formula	system	theory	remark	thermochemical threshold E$_{th}$(0 K) [eV]
the gas-phase dissociative ionization e⁻ + GaMe(NMe2) → Ga(NMe2) + CH3⁺ + 2 e⁻	-	CCSD(T)//ωB97X-D3(BJ)	not checked against measurements	10.90
polar dissociation of an isolated GeCl$_2$(NH$_2$) molecule to GeCl$_2$⁺ and NH$_2$⁻ by electron impact	-	CCSD(T)//ωB97X-D3(BJ)	not checked against measurements	11.06
F⁻ formation from gaseous SnF$_4$(C$_2$H$_4$) by electron-induced ion-pair dissociation, leaving SnF$_3$(C$_2$H$_4$)⁺	-	ωB97M-V//ωB97X-D3(BJ)	not checked against measurements	9.32
dissociative electron attachment to gas-phase SnCl$_4$(PH$_3$) producing SnCl$_4$⁻ and PH$_3$	-	PBE0-D3(BJ)//ωB97X-D3(BJ)	not checked against measurements	-2.34
N-loss channel forming CH⁻ in DEA to gaseous HCN	parent molecule: hydrogen cyanide	ωB97M-V//ωB97X-D3(BJ)	not checked against measurements	8.41
gas-phase dissociative electron attachment e⁻ + Ir(hfac)(CO)2 → Ir(CO)2⁻ + hfac	hfac: hexafluoroacetylacetonato	r2SCAN-D4//ωB97X-D3(BJ)	not checked against measurements	2.60
the gas-phase dissociative ionization e⁻ + Ta(NtBu)(NMe2) → Ta(NtBu) + NMe2⁺ + 2 e⁻	-	PBE0-D3(BJ)//ωB97X-D3(BJ)	not checked against measurements; a ground state's spin is unsure; the ion is taken intact, though it has a lower isomer	12.37
gas-phase electron–HCO collision process yielding the CH⁺ fragment ion, a neutral O atom and 2 free electrons	-	ωB97M-V//ωB97X-D3(BJ)	not checked against measurements	18.95
gas-phase dissociative electron attachment e⁻ + Si(CH2SiMe3)Cl3 → SiCl3 + CH2SiMe3⁻	-	PBE0-D3(BJ)//ωB97X-D3(BJ)	not checked against measurements	3.21
electron-attachment-induced cleavage of vapor-phase CFCl$_2$Br into neutral CFClBr and the atomic chlorine anion	-	r2SCAN-D4//ωB97X-D3(BJ)	not checked against measurements	-0.55
production of CN⁻ plus CHF$_2$ by dissociative attachment of a free electron to vapor-phase CHF$_2$CN	parent molecule: difluoroacetonitrile	r2SCAN-D4//ωB97X-D3(BJ)	not checked against measurements	0.82
gas-phase electron–GeF$_3$Cl collision process yielding the GeF$_3$⁺ fragment ion, a neutral Cl atom and 2 free electrons	-	r2SCAN-D4//ωB97X-D3(BJ)	not checked against measurements	14.13